HISS+SOC predicts that trigonal K$_2$PbCl$_6$ in P$\bar{3}$m1 has a conduction-band effective mass of 0.61 mₑ.

WC gives hexagonal Mg$_2$LaCdP$_3$ in P6$_3$/mmc a conduction-band effective mass of 0.49 mₑ.

DFT (LDA) predicts that tetragonal Rb$_2$TeBr$_4$I$_2$ in I4/m has a conduction-band effective mass of 0.42 mₑ.

r²SCAN+rVV10 predicts that ZnAu2F8 in C2/m (remark: doubtful) has a conduction-band effective mass of 1.17 mₑ.

r²SCAN+D3(BJ)-ATM predicts that tetragonal Cu$_2$InGaTe$_4$ in I$\bar{4}$2m (remark: doubtful) has a conduction-band effective mass of 0.16 mₑ.

DFT-PBEsol predicts that trigonal Sr$_2$Zn$_2$O$_2$SeTe in P3m1 has a conduction-band effective mass of 0.19 mₑ.

HSE06+D3(BJ) gives triclinic PCl$_3$ in P$\bar{1}$ a conduction-band effective mass of 0.93 mₑ.

DFT-PBEsol gives NaAlSnS4 in I-4 a conduction-band effective mass of 0.41 mₑ.